First-principles data

crystal  system  functional  remark  result
a free-standing (011) film of 8 cation layers cut from monoclinic (P21/c) Hf0.5Zr0.5O2  Hf and Zr in alternate planes, at -1.5% biaxial strain, bare  HSE06 on r²SCAN+rVV10 geometries  not checked against measurements; the k-mesh can miss a band edge  E_vac − E_VBM at the surface with the higher E_vac 7.81 eV; ionisation potential referenced to the lower of the two faces' vacuum levels 7.67 eV; higher-vacuum-level-side electron affinity 2.43 eV; electron affinity (EA) on the lower-vacuum-level side 2.29 eV; calculated E_g (counting any surface states) 5.38 eV
m-ZrO2 (111) slab in vacuum (P21/c, 2 cation layers)  after in-plane lattice relaxation, areas referred to the as-cut slab, bare surfaces  one-shot HSE06 on r²SCAN+rVV10 orbitals and geometries  not checked against measurements; the film left that phase as it relaxed, and what it became depends on the search; the k-mesh can miss a band edge  E_vac − E_VBM averaged over both surfaces 8.50 eV; χ (mean of both faces) 2.70 eV; calculated E_g (counting any surface states) 5.80 eV
a free-standing (111) film of 5 cation layers cut from polar orthorhombic (Pca21) HfO2  polar axis c, with 6 H2O taken up on each face per 45 Å² cell  one-shot HSE06 on r²SCAN+rVV10 orbitals and geometries  this method missed its lab check; some molecules are loosely bound and turn easily; sensitive to the arrangement of H; the k-mesh can miss a band edge  depth of the bulk valence band maximum below the vacuum level of the positive polar face 5.67 eV; bulk-based ionization potential (IP) of the negative polar face 8.71 eV